DFT results

## Sc-Co-Sn compound ScCoSn in Pnma, #62, (101) facet
DFT-r2SCAN results
surface formation energy: 1.16 J/m2

## zirconium tin fluoride ZrSnF6 in P2/c, #13, (100) facet
r2SCAN+rVV10 results
surface formation energy: 0.33 J/m2

## β-MgSO4
DFT-r2SCAN results
high-frequency dielectric constant: 2.47
frequency of the lowest Γ-point optical mode: 87 cm-1
highest zone-centre phonon wavenumber with the longitudinal-optical (LO) correction: 1290 cm-1

## scandium indium sulfide ScInS3 in Fddd, #70
r2SCANh results
magnetic moment: 0.00 μB per atom